Computed values

Task: estimate the RPBE//rev-vdW-DF2 result for the dissociation CH3* → CH2* + H* on the mixed Co/Si-terminated CoSi(100) surface precovered with 6.8 CH3 per nm² (in-plane cell area 1.17 nm²) (remark: not checked against measurements; the layer rearranges into a higher form than its reference, and a lower one may exist).
Answer: reaction energy relative to isolated adsorbed species, without coadsorbate interactions 0.40 eV

Q: What does transition-state theory on rev-vdW-DF2//r2SCAN+rVV10 give for the reaction O-H* + O-POCl2* → (O)2POCl* + HCl (later ligand exchange; following O-H* + POCl3 → O-POCl2* + HCl; the grafted P is bonded to one O of the surface) on amorphous SiO2 with 4.1 OH per nm² (1.45 nm² cell) (remark: r2SCAN+rVV10 missed its lab check on barriers; one patch of a glass that a learned potential made)?
A: The log₁₀ of the first-order rate constant for barrier crossing at 100 °C, in s⁻¹ is -11.5, the log₁₀ of the first-order rate constant for barrier crossing at 200 °C, in s⁻¹ is -6.6, the log₁₀ of the first-order rate constant for barrier crossing at 300 °C, in s⁻¹ is -3.4 and the log₁₀ of the first-order rate constant for barrier crossing at 400 °C, in s⁻¹ is -1.2.

Task: estimate the PBEsol on HSE06 geometries result for the nitrogen–nitrogen complex (NO–NO) in hexagonal lanthanum sesquioxide (charge -1, spin 1/2, on the O site with 6 La at a mean 2.73 Å and the O site with 4 La at a mean 2.39 Å, about Cs symmetry, nucleus: La with 6 O at 2.35 to 2.74 Å and 1 N at 2.74 Å, 2.74 Å from the atom with the most spin, mean of 2 alike) (remark: this charge is never the stable one).
Answer: integrated spin magnetization in the atom's Voronoi volume 0.012 electrons

Task: estimate the HSE06 on r2SCAN geometries result for an O atom (of a hydroxyl; neighbours Zn at 1.96 Å (which has 4 O), Ga at 2.12 Å (5 O), In at 2.52 Å (6 O); H at 0.961 Å; 0.96 Å from the defect) at interstitial H (charge -1; as a hydroxyl; nearest metals Ga at 2.4 Å, Zn at 2.4 Å, Ga at 2.5 Å, Ga at 2.5 Å and In at 2.8 Å) in a-In–Ga–Zn–O with cation ratio In:Ga:Zn = 1:4:1 (remark: such values missed their lab check; a learned potential made the glass; metals trap two of the electrons, and in HSE06 such forms are almost never as stable as charge +1).
Answer: electric quadrupole coupling constant C_Q of the O-17 nucleus -6.53 MHz and ηQ 0.85

Q: What does HSE06 give for the calcium–tungsten complex (CaHf–WHf) in monoclinic hafnium(IV) oxide (P21/c) (charge -2, spin 1, about C1 symmetry, nucleus: Hf with 7 O at 2.04 to 2.24 Å, 3.4 Å from the atom with the most spin) (remark: hardly checked against measurements for such a metal; the isotropic part lacks core polarization)?
A: The principal component of A(¹⁷⁷Hf) with the smallest absolute value is 7.73 MHz, the ¹⁷⁷Hf HFC principal value Aii (second largest in magnitude) is 8.17 MHz and the ¹⁷⁷Hf HFC principal value Aii (greatest in magnitude) is 8.69 MHz.

Task: estimate the ωB97M-V/SMD//B3LYP-D4 result for the Si–Si bond-breaking reaction in H2O solution between the NH2O⁻ anion and an edge SiH(OH)-Si unit of the H-saturated Si10 cage representing a silicon (100) facet (3 added explicit waters, c(etchant) = 1 mol/L, along the associative path) (remark: this method missed its lab check).
Answer: G(product complex) − G(separated reactants) at 25 °C -89.0 kJ mol⁻¹

Q: What does HSE06 give for phosphorus on the oxygen site (PO) in YAG (yttrium aluminium garnet) (remark: an unsure finite-size correction; the host's gap may be too narrow; not checked against measurements)?
A: The (+5/+7) transition level above the valence band is 1.30 eV and the (+5/+7) transition level below the conduction band is 4.99 eV.

Task: estimate the r2SCAN result for an In atom (bonded to 6 O; 3.94 Å from the defect) at interstitial H (charge -1; as a hydroxyl; nearest metals Zn at 2.4 Å, Zn at 2.4 Å, In at 2.6 Å, In at 2.7 Å and Zn at 2.7 Å) in non-crystalline In-Zn oxide of metal composition In:Zn = 1:2 (remark: such values missed their lab check, which had only other elements; a learned potential made the glass; it may ionize in a larger cell; metals trap two of the electrons, and in HSE06 such forms are almost never as stable as charge +1; includes a lasting rearrangement of the glass).
Answer: ¹¹⁵In C_Q 167 MHz and ηQ 0.30

Q: What does HSE06 ΔSCF give for a Ge atom (bonded to 4 Si at 2.39 to 2.54 Å; 2.3 Å from the defect's centre; 0.5 Å into the Si0.75Ge0.25 from the interface) at a Ge vacancy (charge -1; spin moment 1 μB; 2.1 Å into the Si0.75Ge0.25 from the interface) in a stack of SiO2 on Si0.75Ge0.25(001) strained to Si (remark: atoms' shifts narrowly missed their lab check; one small model of the interface; the alloy is an ordered stand-in; the mean of any spin-split line)?
A: The Ge 2p core-level shift relative to the mean binding energy inside defect-free Si0.75Ge0.25 is -0.47 eV.

Q: What does PW6B95-D3(BJ)//ωB97X-D3(BJ) give for the reaction of Sn(CH3)I3 with HI to form SnI4 and CH4 in the gas phase (remark: the same calculation in ωB97M-V missed its lab check on activation energies)?
A: The enthalpy barrier at 298 K with respect to the free reactants on the singlet potential energy surface is 133.1 kJ mol⁻¹.

Task: estimate the BEEF-vdW on rescaled rev-vdW-DF2 geometries result for the Co/Si-terminated (110) face of CoSi2 with one niobium atom substituted at a top-layer cobalt site (remark: the same calculation in rev-vdW-DF2 missed its lab check on pure metals; reference state: metastable, as the impurity lies lower away from the site).
Answer: segregation energy ΔE_seg referenced to a like site 3.8 Å beneath the surface (negative values favour this site) -1.02 eV

Q: What does r2SCAN + one-dimensional multiphonon theory with HSE06 coupling give for nitrogen on the oxygen site (NO) in alpha-aluminum(III) oxide (overall spin moment 0 μB when the defect charge is +1, 1 μB when it is 0) (remark: the spin is unsure; a lower electronic state was found; one vibration describes it poorly; such values missed their lab check badly, and real capture can be far faster)?
A: The direct non-radiative multiphonon capture cross-section for holes at room temperature, defect initially in charge state 0 is 1.5e-19 cm².

Task: estimate the LAK on r2SCAN geometries result for an O atom (bonded to 3 In and 1 Zn; 2.76 Å from the defect) at an O vacancy (charge +2; the missing O was bonded to 2 In and 2 Zn; nearest metals Zn at 2.1 Å, In at 2.4 Å, Zn at 2.5 Å, In at 2.7 Å and In at 3.2 Å) in non-crystalline In-Zn oxide of metal composition In:Zn = 2:1 (remark: such values missed their lab check; a learned potential made the glass).
Answer: electric quadrupole coupling constant C_Q of the O-17 nucleus -2.29 MHz

Q: What does one-shot HSE06 on r2SCAN+rVV10 orbitals and geometries give for a substrate-free ZrO2 film 6 cation layers thick, cut parallel to the (-111) plane of the monoclinic P21/c crystal (bare, defects per 44 Å²: 1 Ca on Zr and 1 V_O, dopant position: cation layer 1 (surface)) (remark: the same calculation in r2SCAN+rVV10 missed its lab check)?
A: The segregation energy per Ca atom from the film center, negative if favored is -1.981 eV per Ca.

Q: What does r2SCAN give for an O atom (bonded to 2 In and 2 Zn at 1.94 to 2.17 Å) in non-crystalline In-Zn oxide of metal composition In:Zn = 1:5 (pristine, quenched model 4) (remark: such values missed their lab check; a learned potential made the glass)?
A: The electric quadrupole coupling constant C_Q of the O-17 nucleus is -1.10 MHz and the ηQ is 0.82.

Q: What does BEEF-vdW on rescaled rev-vdW-DF2 geometries give for the Si/Ti-terminated (0001) face of Ti5Si3 with one gallium atom substituted at a top-layer silicon site (remark: the same calculation in rev-vdW-DF2 missed its lab check on pure metals)?
A: The substitution energy of Ga for Si (Ga referenced to gas-phase GaH3 minus 3/2 H2, Si to solid Si) is -0.68 eV and the segregation energy ΔE_seg referenced to a like site 5.1 Å beneath the surface (negative values favour this site) is -0.26 eV.

Task: estimate the one-shot HSE06 on r2SCAN+rVV10 orbitals and geometries result for a substrate-free Hf0.5Zr0.5O2 film 5 cation layers thick, cut parallel to the (111) plane of the monoclinic P21/c crystal (alternating Hf/Zr layers, coverage of 3 HCl per 49 Å² surface cell on each side) (remark: this method missed its lab check; sensitive to the arrangement of H; the k-mesh can miss a band edge).
Answer: ionization energy (IE) from the bulk VBM to the mean vacuum level of the two faces 9.79 eV

Q: What does rev-vdW-DF2 give for a bilayer of GaSe-type GaInS2 (S-In-Ga-S from the bottom) on ZrS2 in AbC CaaC stacking (atomic planes listed from the bottom, A/B/C for anions, layers strained to share one in-plane unit cell) (remark: not checked against measurements)?
A: The energy relative to AbC AbbA stacking is 71.93 meV per unit cell, the distance from the top atomic plane of the lower layer to the bottom atomic plane of the upper layer is 3.528 Å and the potential step (top vacuum minus bottom vacuum) is 452.7 mV.

Q: What does HSE06 give for the aluminum–oxygen complex (AlSi–ON) in beta-trisilicon tetranitride (N site type: 3 × Si at mean 1.73 Å, spin polarization 1 μB at q = -1 and 0 μB at q = -2) (remark: one charge is never the lowest (negative U); the pair isn't bound at some charges)?
A: The ΔQ in the one-dimensional configuration coordinate diagram (-1/-2) is 2.13 amu^½ Å and the maximum atomic displacement between charge states -1 and -2 is 0.37 Å.

Q: What does r2SCAN give for a Zn atom (neighbours O at 1.98, 1.98 and 1.99 Å; H at 1.67 Å; nearest metal Zn at 3.15 Å; 1.67 Å from the defect) at an O vacancy with one H 2.4 Å away (charge -1; as H on metal; the missing O was bonded to 1 In, 1 Ga and 2 Zn; the metals nearest to the vacant site are In at 1.7 Å, In at 1.9 Å, Ga at 2.5 Å, In at 2.5 Å and In at 3.4 Å) in amorphous In-Ga-Zn oxide (In:Ga:Zn = 3:2:1) (remark: such values missed their lab check; a learned potential made the glass; it may ionize in a larger cell; metals trap two of the electrons, and in HSE06 such forms are almost never as stable as charge +1)?
A: The zinc-67 quadrupolar coupling C_Q is -12.9 MHz and the ηQ is 0.25.

Task: estimate the DD-r2SCAN result for the gallium–magnesium complex (GaAs–MgGa) in zinc-blende gallium monoarsenide (lowest-energy structure taken separately for each charge).
Answer: V_rel (q = 0) 12.5 Å3, minimum dE_f/dε over defect orientations for biaxial tensile strain in the (001) plane, charge state 0 -88 meV/%, (dE_f/dε_∥)_max over orientations, (001) biaxial strain, tension positive, q = 0 -57 meV/%, strain derivative of the defect formation energy for uniaxial stress along [110] (tensile strain positive), charge state 0, minimum over defect orientations -93 meV/% and strain sensitivity of the defect formation energy under [110] uniaxial tensile stress, signed maximum over orientations (q = 0) 7 meV/%

Task: estimate the r2SCAN+rVV10 result for one H2O molecule in non-crystalline Y2Si2O7 (lowest-energy interstitial site of one cell, centre 2.19 Å from the nearest pristine host atom, shortest contact with the host H···O 1.23 Å, static configuration) (remark: a learned potential made the glass; for the intact gas, which may also react with the glass).
Answer: net Bader charge on the molecule -0.03 e, maximum bond length in the molecule 1.146 Å, max. atomic displ. (host atoms) 0.43 Å and energy cost of deforming the glass 0.89 eV

Task: estimate the RPBE on rescaled rev-vdW-DF2 geometries result for Rh in place of one Zr atom 1.1 Å below the Si-terminated ZrSi2(021) surface (axes c < a < b) (remark: the same calculation in rev-vdW-DF2 missed its lab check on pure metals).
Answer: substitution energy of Rh for Zr relative to bulk Rh and bulk Zr 0.91 eV and segregation energy ΔE_seg referenced to a like site 4.6 Å beneath the surface (negative values favour this site) -1.35 eV

Q: What does r2SCAN+rVV10 give for interstitial iron (Fe_i) in 2H-molybdenum(IV) telluride?
A: The d_min(Fe–Mo), q = +1 is 2.37 Å, the d_min(Fe–Mo), q = 0 is 2.36 Å and the d_min(Fe–Mo), q = -1 is 2.39 Å.